We ran r2SCAN meta-GGA on a (010) slab of orthorhombic Cd₂O₄Si (Pbam, no. 55) (slab thickness = 4.9 Å) and found that its surface energy is 1.49 J/m^2. When a (010) slab of orthorhombic ordered NiGe₀.₅Si₀.₅ (Pmn2₁, no. 31) (slab thickness = 5.3 Å) is calculated with DFT (PBE), the surface energy is 1.59 J/m^2.